First-principles data

crystal	system	theory	remark	result
CoCp(CO)2 adsorbed on hydroxylated anatase TiO2(001), with 4.7 terminal OH per nm²	adsorbed without dissociation, 0.78/nm²	RPBE-D3//r²SCAN+rVV10	not checked against measurements; the real surface's reconstruction is left out	adsorption energy, defined as E(adsorbate/surface) − E(surface) − E(free adsorbate) -0.77 eV
the gas-phase dissociation Pt(MeCp)Me3⁺ → Pt(MeCp)Me2 + CH3⁺	-	ωB97M-V//ωB97X-D3(BJ)	not checked against measurements	ΔE of dissociation at 0 K 4.41 eV